Computed values

## NiSb/ZnTe (001)
r²SCAN results
γ_int: 0.929 J m-2

## Nb/ZnTe (001)
r²SCAN results
γ_int: 0.608 J m-2

## Ag/Ru metal–metal heterointerface
r²SCAN results
γ_int: 1.35 J m-2
work of separation W_sep: 2.40 J m-2

## α-FeSi₂/BeTe (001)
r²SCAN results
γ_int: 1.75 J m-2

## RuO₂/BeTe (110)
r²SCAN results
γ_int: -3.97 J m-2

## Ba/CdSe (0001̄)
r²SCAN results
γ_int: -3.99 J m-2

## Pt2Si on SiGe(001)
r²SCAN results
γ_int: 0.377 J m-2

## Ca on GaP(110)
r²SCAN results
γ_int: -2.66 J m-2

## Be/GaP (110)
r²SCAN results
γ_int: 1.81 J m-2

## ErAs/Ge (111)
r²SCAN results
γ_int: 0.280 J m-2

## Y/InAs (100)
r²SCAN results
γ_int: -3.17 J m-2

## ZrC/BeTe (001)
r²SCAN results
γ_int: 0.302 J m-2

## Ti2AlN on GaP(001)
r²SCAN results
γ_int: -0.413 J m-2

## IrO₂/SiGe (100)
r²SCAN results
γ_int: -3.68 J m-2

## CoSi₂/BP (110)
r²SCAN results
γ_int: 1.77 J m-2

## Mg on Ge(111)
r²SCAN results
γ_int: 0.147 J m-2